Calculated properties

reaction of Sn(CH₃O)Cl₃ with CH₃OH to form Sn(CH₃O)₂Cl₂ and HCl in the gas phase / transition-state theory with Eckart tunneling on PW6B95-D3(BJ)//ωB97X-D3(BJ) (remark: the same calculation in ωB97M-V missed its lab check on rates) / log10 of the rate constant in cm³ molecule⁻¹ s⁻¹ (100 °C, high-pressure limit) -21.4 / log10 of the rate constant in cm³ molecule⁻¹ s⁻¹ (200 °C, high-pressure limit) -20.0 / log10 of the rate constant in cm³ molecule⁻¹ s⁻¹ (300 °C, high-pressure limit) -19.1 / log10 of the rate constant in cm³ molecule⁻¹ s⁻¹ (400 °C, high-pressure limit) -18.4
vapor-phase conversion of NbF₅ and GeH₄ into NbHF₄ and GeH₃F by exchange of ligands / transition-state theory with Eckart tunneling on PW6B95-D3(BJ)//ωB97X-D3(BJ) (remark: not checked against measurements) / log10 of the rate constant in cm³ molecule⁻¹ s⁻¹ (100 °C, high-pressure limit) -27.0 / log10 of the rate constant in cm³ molecule⁻¹ s⁻¹ (200 °C, high-pressure limit) -24.0 / log10 of the rate constant in cm³ molecule⁻¹ s⁻¹ (300 °C, high-pressure limit) -22.0 / log10 of the rate constant in cm³ molecule⁻¹ s⁻¹ (400 °C, high-pressure limit) -20.6
the gas-phase oxidative addition Pt(CH3)2 + H2S → PtH(CH3)2(SH) / transition-state theory with Eckart tunneling on ωB97M-V//ωB97X-D3(BJ) (remark: this method missed its lab check on rates; overstated, as the saddle lies below the reactants; may be far slower at low pressure) / log10 of the rate constant in cm³ molecule⁻¹ s⁻¹ (100 °C, high-pressure limit) -9.5 / log10 of the rate constant in cm³ molecule⁻¹ s⁻¹ (200 °C, high-pressure limit) -10.0 / log10 of the rate constant in cm³ molecule⁻¹ s⁻¹ (300 °C, high-pressure limit) -10.5 / log10 of the rate constant in cm³ molecule⁻¹ s⁻¹ (400 °C, high-pressure limit) -10.8
reaction of TaBr₅ with CH₃SH to form Ta(CH₃S)Br₄ and HBr in the gas phase / transition-state theory with Eckart tunneling on r²SCAN-D4//ωB97X-D3(BJ) (remark: the same calculation in ωB97M-V missed its lab check on rates) / log10 of the rate constant in cm³ molecule⁻¹ s⁻¹ (100 °C, high-pressure limit) -16.5 / log10 of the rate constant in cm³ molecule⁻¹ s⁻¹ (200 °C, high-pressure limit) -16.1 / log10 of the rate constant in cm³ molecule⁻¹ s⁻¹ (300 °C, high-pressure limit) -15.8 / log10 of the rate constant in cm³ molecule⁻¹ s⁻¹ (400 °C, high-pressure limit) -15.5
the gas-phase ligand exchange MoO2F2 + SiH2I2 → MoO2FI + SiH2FI / transition-state theory with Eckart tunneling on CCSD(T)//ωB97X-D3(BJ) (remark: not checked against measurements; its basis overbinds saddles with such heavy atoms, so the barrier is probably too low) / log10 of the rate constant in cm³ molecule⁻¹ s⁻¹ (100 °C, high-pressure limit) -19.5 / log10 of the rate constant in cm³ molecule⁻¹ s⁻¹ (200 °C, high-pressure limit) -18.6 / log10 of the rate constant in cm³ molecule⁻¹ s⁻¹ (300 °C, high-pressure limit) -17.9 / log10 of the rate constant in cm³ molecule⁻¹ s⁻¹ (400 °C, high-pressure limit) -17.5
reaction of V(N(CH₃)₂)4 with AlH₃ in the gas phase to give VH(N(CH₃)₂)3 and AlH₂(N(CH₃)₂) / transition-state theory with Eckart tunneling on PW6B95-D3(BJ)//ωB97X-D3(BJ) (remark: not checked against measurements; overstated, as the saddle lies below the reactants; the pair may be trapped as a complex) / log10 of the rate constant in cm³ molecule⁻¹ s⁻¹ (100 °C, high-pressure limit) -10.5 / log10 of the rate constant in cm³ molecule⁻¹ s⁻¹ (200 °C, high-pressure limit) -10.9 / log10 of the rate constant in cm³ molecule⁻¹ s⁻¹ (300 °C, high-pressure limit) -11.2 / log10 of the rate constant in cm³ molecule⁻¹ s⁻¹ (400 °C, high-pressure limit) -11.3
gas-phase abstraction Si(CH3)3(N(CH3)2) + O → Si(CH3)3(N(CH2)(CH3)) + OH / transition-state theory with Eckart tunneling on PBE0-D3(BJ)//ωB97X-D3(BJ) (remark: overstated, as the saddle lies below the reactants) / log10 of the rate constant in cm³ molecule⁻¹ s⁻¹ (100 °C, high-pressure limit) -9.6 / log10 of the rate constant in cm³ molecule⁻¹ s⁻¹ (200 °C, high-pressure limit) -10.0 / log10 of the rate constant in cm³ molecule⁻¹ s⁻¹ (300 °C, high-pressure limit) -10.3 / log10 of the rate constant in cm³ molecule⁻¹ s⁻¹ (400 °C, high-pressure limit) -10.5
Ni(acac)2(g) + NH₂(g) → Ni(CH₃C(O)CHC(CH₂)O)(acac)(g) + NH₃(g), acac: acetylacetonate / transition-state theory with Eckart tunneling on PBE0-D3(BJ)//ωB97X-D3(BJ) (remark: not checked against measurements; a ground state's spin is unsure) / log10 of the rate constant in cm³ molecule⁻¹ s⁻¹ (100 °C, high-pressure limit) -15.1 / log10 of the rate constant in cm³ molecule⁻¹ s⁻¹ (200 °C, high-pressure limit) -14.9 / log10 of the rate constant in cm³ molecule⁻¹ s⁻¹ (300 °C, high-pressure limit) -14.7 / log10 of the rate constant in cm³ molecule⁻¹ s⁻¹ (400 °C, high-pressure limit) -14.6
gas-phase oxidative addition Rh(C2H4)2(acac) + N2H4 → Rh(C2H4)2(acac)(NH2)2, acac: acetylacetonate / transition-state theory with Eckart tunneling on r²SCAN-D4//ωB97X-D3(BJ) (remark: the same calculation in ωB97M-V missed its lab check on rates; spin-contaminated; may be far slower at low pressure) / log10 of the rate constant in cm³ molecule⁻¹ s⁻¹ (100 °C, high-pressure limit) -35.8 / log10 of the rate constant in cm³ molecule⁻¹ s⁻¹ (200 °C, high-pressure limit) -31.2 / log10 of the rate constant in cm³ molecule⁻¹ s⁻¹ (300 °C, high-pressure limit) -28.2 / log10 of the rate constant in cm³ molecule⁻¹ s⁻¹ (400 °C, high-pressure limit) -26.0
protolytic cleavage of a ligand from IrF₆ by (CH₃)₂NNH₂ yielding Ir(CH₃N(CH₃)NH)F₅ and HF in the gas phase / transition-state theory with Eckart tunneling on PBE0-D3(BJ)//ωB97X-D3(BJ) (remark: the same calculation in ωB97M-V missed its lab check on rates; in ωB97M-V at 300 °C it's limited by collisions, so only an upper bound; needs a change of spin, so may be far slower; overstated, as the saddle lies below the reactants; strong spin-orbit coupling is left out) / log10 of the rate constant in cm³ molecule⁻¹ s⁻¹ (100 °C, quartet path, high-pressure limit) -9.5 / log10 of the rate constant in cm³ molecule⁻¹ s⁻¹ (200 °C, quartet path, high-pressure limit) -9.5 / log10 of the rate constant in cm³ molecule⁻¹ s⁻¹ (300 °C, quartet path, high-pressure limit) -9.4 / log10 of the rate constant in cm³ molecule⁻¹ s⁻¹ (400 °C, quartet path, high-pressure limit) -9.4
vapor-phase conversion of Nb(CH₃)₃Cl₂ and BH₃ into NbH(CH₃)₂Cl₂ and BH₂CH₃ by exchange of ligands / transition-state theory with Eckart tunneling on PBE0-D3(BJ)//ωB97X-D3(BJ) (remark: not checked against measurements; part of the path wasn't followed, so the barrier may be higher) / log10 of the rate constant in cm³ molecule⁻¹ s⁻¹ (100 °C, high-pressure limit) -16.0 / log10 of the rate constant in cm³ molecule⁻¹ s⁻¹ (200 °C, high-pressure limit) -15.3 / log10 of the rate constant in cm³ molecule⁻¹ s⁻¹ (300 °C, high-pressure limit) -14.8 / log10 of the rate constant in cm³ molecule⁻¹ s⁻¹ (400 °C, high-pressure limit) -14.4
gas-phase ligand exchange BBr3 + Al(N(CH3)2)3 → BBr2N(CH3)2 + Al(N(CH3)2)2Br / transition-state theory with Eckart tunneling on ωB97M-V//ωB97X-D3(BJ) (remark: not checked against measurements; in ωB97M-V at 300 °C it's limited by collisions, so only an upper bound; overstated, as the saddle lies below the reactants; the pair may be trapped as a complex) / log10 of the rate constant in cm³ molecule⁻¹ s⁻¹ (100 °C, high-pressure limit) -9.7 / log10 of the rate constant in cm³ molecule⁻¹ s⁻¹ (200 °C, high-pressure limit) -9.6 / log10 of the rate constant in cm³ molecule⁻¹ s⁻¹ (300 °C, high-pressure limit) -9.6 / log10 of the rate constant in cm³ molecule⁻¹ s⁻¹ (400 °C, high-pressure limit) -9.5
the gas-phase ligand exchange HfH2F2 + SiH4 → HfH3F + SiH3F / transition-state theory with Eckart tunneling on r²SCAN-D4//ωB97X-D3(BJ) (remark: not checked against measurements) / log10 of the rate constant in cm³ molecule⁻¹ s⁻¹ (100 °C, high-pressure limit) -27.3 / log10 of the rate constant in cm³ molecule⁻¹ s⁻¹ (200 °C, high-pressure limit) -24.3 / log10 of the rate constant in cm³ molecule⁻¹ s⁻¹ (300 °C, high-pressure limit) -22.3 / log10 of the rate constant in cm³ molecule⁻¹ s⁻¹ (400 °C, high-pressure limit) -21.0
vapor-phase conversion of WF₆ and Ga(CH₃)₃ into W(CH₃)F₅ and Ga(CH₃)₂F by exchange of ligands / transition-state theory with Eckart tunneling on ωB97M-V//ωB97X-D3(BJ) (ωB97X-V for some structures) (remark: not checked against measurements) / log10 of the rate constant in cm³ molecule⁻¹ s⁻¹ (100 °C, high-pressure limit) -22.9 / log10 of the rate constant in cm³ molecule⁻¹ s⁻¹ (200 °C, high-pressure limit) -21.2 / log10 of the rate constant in cm³ molecule⁻¹ s⁻¹ (300 °C, high-pressure limit) -20.1 / log10 of the rate constant in cm³ molecule⁻¹ s⁻¹ (400 °C, high-pressure limit) -19.2
vapor-phase conversion of RuF₅ and SiH(CH₃)₃ into RuHF₄ and SiF(CH₃)₃ by exchange of ligands / transition-state theory with Eckart tunneling on ωB97M-V//ωB97X-D3(BJ) (remark: not checked against measurements; in ωB97M-V at 300 °C it's limited by collisions, so only an upper bound; overstated, as the saddle lies below the reactants) / log10 of the rate constant in cm³ molecule⁻¹ s⁻¹ (100 °C, high-pressure limit) -9.5 / log10 of the rate constant in cm³ molecule⁻¹ s⁻¹ (200 °C, high-pressure limit) -9.5 / log10 of the rate constant in cm³ molecule⁻¹ s⁻¹ (300 °C, high-pressure limit) -9.4 / log10 of the rate constant in cm³ molecule⁻¹ s⁻¹ (400 °C, high-pressure limit) -9.4
gas-phase addition pathway from WO₂Cl₂ + GeH₄ to W(GeH₃O)(OH)Cl₂ / transition-state theory with Eckart tunneling on ωB97M-V//ωB97X-D3(BJ) (remark: not checked against measurements; needs a change of spin, so may be far slower; may be far slower at low pressure; a path in another spin may be far faster; strong spin-orbit coupling is left out) / log10 of the rate constant in cm³ molecule⁻¹ s⁻¹ (100 °C, singlet path, high-pressure limit) -44.8 / log10 of the rate constant in cm³ molecule⁻¹ s⁻¹ (200 °C, singlet path, high-pressure limit) -38.2 / log10 of the rate constant in cm³ molecule⁻¹ s⁻¹ (300 °C, singlet path, high-pressure limit) -33.8 / log10 of the rate constant in cm³ molecule⁻¹ s⁻¹ (400 °C, singlet path, high-pressure limit) -30.8
vapor-phase conversion of WBr₅ and SiH(CH₃)₃ into WHBr₄ and SiBr(CH₃)₃ by exchange of ligands / transition-state theory with Eckart tunneling on ωB97M-V//ωB97X-D3(BJ) (remark: not checked against measurements; strong spin-orbit coupling is left out) / log10 of the rate constant in cm³ molecule⁻¹ s⁻¹ (100 °C, high-pressure limit) -17.8 / log10 of the rate constant in cm³ molecule⁻¹ s⁻¹ (200 °C, high-pressure limit) -17.4 / log10 of the rate constant in cm³ molecule⁻¹ s⁻¹ (300 °C, high-pressure limit) -17.0 / log10 of the rate constant in cm³ molecule⁻¹ s⁻¹ (400 °C, high-pressure limit) -16.8
reaction of SiCl₃NH₂ with NH₃ to form SiCl₂(NH₂)₂ and HCl in the gas phase / transition-state theory with Eckart tunneling on PBE0-D3(BJ)//ωB97X-D3(BJ) (remark: the same calculation in ωB97M-V missed its lab check on rates) / log10 of the rate constant in cm³ molecule⁻¹ s⁻¹ (100 °C, high-pressure limit) -18.3 / log10 of the rate constant in cm³ molecule⁻¹ s⁻¹ (200 °C, high-pressure limit) -17.5 / log10 of the rate constant in cm³ molecule⁻¹ s⁻¹ (300 °C, high-pressure limit) -16.9 / log10 of the rate constant in cm³ molecule⁻¹ s⁻¹ (400 °C, high-pressure limit) -16.4
homogeneous gas reaction SnCl₄ + GeH₃ → SnCl₃ + GeH₃Cl (abstraction route) / transition-state theory with Eckart tunneling on ωB97M-V//ωB97X-D3(BJ) / log10 of the rate constant in cm³ molecule⁻¹ s⁻¹ (100 °C, high-pressure limit) -14.7 / log10 of the rate constant in cm³ molecule⁻¹ s⁻¹ (200 °C, high-pressure limit) -14.1 / log10 of the rate constant in cm³ molecule⁻¹ s⁻¹ (300 °C, high-pressure limit) -13.8 / log10 of the rate constant in cm³ molecule⁻¹ s⁻¹ (400 °C, high-pressure limit) -13.5
the gas-phase protolysis NiCp(NO) + HCl → NiCl(NO) + CpH / transition-state theory with Eckart tunneling on PW6B95-D3(BJ)//ωB97X-D3(BJ) (remark: the same calculation in ωB97M-V missed its lab check on rates; spin-contaminated; part of the path wasn't followed, so the barrier may be higher; a lower saddle may exist) / log10 of the rate constant in cm³ molecule⁻¹ s⁻¹ (100 °C, high-pressure limit) -22.7 / log10 of the rate constant in cm³ molecule⁻¹ s⁻¹ (200 °C, high-pressure limit) -20.4 / log10 of the rate constant in cm³ molecule⁻¹ s⁻¹ (300 °C, high-pressure limit) -18.8 / log10 of the rate constant in cm³ molecule⁻¹ s⁻¹ (400 °C, high-pressure limit) -17.7
vapor-phase conversion of GeCl₄ and In(CH₃)₃ into GeCl₃CH₃ and In(CH₃)₂Cl by exchange of ligands / transition-state theory with Eckart tunneling on r²SCAN-D4//ωB97X-D3(BJ) (remark: not checked against measurements) / log10 of the rate constant in cm³ molecule⁻¹ s⁻¹ (100 °C, high-pressure limit) -24.3 / log10 of the rate constant in cm³ molecule⁻¹ s⁻¹ (200 °C, high-pressure limit) -22.4 / log10 of the rate constant in cm³ molecule⁻¹ s⁻¹ (300 °C, high-pressure limit) -21.2 / log10 of the rate constant in cm³ molecule⁻¹ s⁻¹ (400 °C, high-pressure limit) -20.3
homogeneous gas reaction Al(CH₃)₂Cl + NH₂ → Al(CH₂)(CH₃)Cl + NH₃ (abstraction route) / transition-state theory with Eckart tunneling on ωB97M-V//ωB97X-D3(BJ) (remark: overstated, as the saddle lies below the reactants) / log10 of the rate constant in cm³ molecule⁻¹ s⁻¹ (100 °C, high-pressure limit) -10.0 / log10 of the rate constant in cm³ molecule⁻¹ s⁻¹ (200 °C, high-pressure limit) -10.6 / log10 of the rate constant in cm³ molecule⁻¹ s⁻¹ (300 °C, high-pressure limit) -11.0 / log10 of the rate constant in cm³ molecule⁻¹ s⁻¹ (400 °C, high-pressure limit) -11.3
homogeneous gas reaction In(CH₃)₃ + NH₂ → In(CH₂)(CH₃)₂ + NH₃ (abstraction route) / transition-state theory with Eckart tunneling on PBE0-D3(BJ)//ωB97X-D3(BJ) / log10 of the rate constant in cm³ molecule⁻¹ s⁻¹ (100 °C, high-pressure limit) -15.0 / log10 of the rate constant in cm³ molecule⁻¹ s⁻¹ (200 °C, high-pressure limit) -14.8 / log10 of the rate constant in cm³ molecule⁻¹ s⁻¹ (300 °C, high-pressure limit) -14.6 / log10 of the rate constant in cm³ molecule⁻¹ s⁻¹ (400 °C, high-pressure limit) -14.4
vapor-phase conversion of GaH₂F and SiH₄ into GaH₃ and SiH₃F by exchange of ligands / transition-state theory with Eckart tunneling on CCSD(T)//ωB97X-D3(BJ) (remark: not checked against measurements; its basis overbinds saddles with such heavy atoms, so the barrier is probably too low) / log10 of the rate constant in cm³ molecule⁻¹ s⁻¹ (100 °C, high-pressure limit) -16.5 / log10 of the rate constant in cm³ molecule⁻¹ s⁻¹ (200 °C, high-pressure limit) -15.7 / log10 of the rate constant in cm³ molecule⁻¹ s⁻¹ (300 °C, high-pressure limit) -15.1 / log10 of the rate constant in cm³ molecule⁻¹ s⁻¹ (400 °C, high-pressure limit) -14.7